DFT results

## surface reaction CH3C(CH2)CH2(ads) + O(ads) → CH3C(CH)CH2(ads) + OH(ads) on Mo(321)
harmonic transition-state theory on RPBE//rev-vdW-DF2 results
log10 of the forward rate constant in s⁻¹ (200 °C, per site at unit coverages): -3.8
log10 of the forward rate constant in s⁻¹ (300 °C, per site at unit coverages): -1.0
log10 of the forward rate constant in s⁻¹ (400 °C, per site at unit coverages): 1.0
log10 of the backward rate constant in s⁻¹ (300 °C, per site at unit coverages): 2.8

## splitting of CH3NH2* into co-products CH3* and NH2* on the (0001) face of ruthenium
harmonic transition-state theory on optB88-vdW//rev-vdW-DF2 results
remark: the same calculation in rev-vdW-DF2 missed its lab check on barriers
log10 of the forward rate constant in s⁻¹ (200 °C): -6.8
log10 of the forward rate constant in s⁻¹ (300 °C): -3.2
log10 of the forward rate constant in s⁻¹ (400 °C): -0.7
log10 of the backward rate constant in s⁻¹ (300 °C, per site at unit coverages): -6.8
log10 of the reaction probability per collision from the gas (300 °C): -8.4

## the reaction CCF3* → CCF2* + F* on Ir(111)
harmonic transition-state theory on RPBE//rev-vdW-DF2 results
log10 of the forward rate constant in s⁻¹ (200 °C): -1.0
log10 of the forward rate constant in s⁻¹ (300 °C): 1.4
log10 of the forward rate constant in s⁻¹ (400 °C): 3.1
log10 of the backward rate constant in s⁻¹ (300 °C, per site at unit coverages): 6.4

## Zn(C2H5)* → Zn* + C2H5* on Rh(111)
harmonic transition-state theory on optB88-vdW//rev-vdW-DF2 results
remark: the same calculation in rev-vdW-DF2 missed its lab check on barriers
log10 of the forward rate constant in s⁻¹ (200 °C): 7.1
log10 of the forward rate constant in s⁻¹ (300 °C): 8.0
log10 of the forward rate constant in s⁻¹ (400 °C): 8.6
log10 of the backward rate constant in s⁻¹ (300 °C, per site at unit coverages): 7.2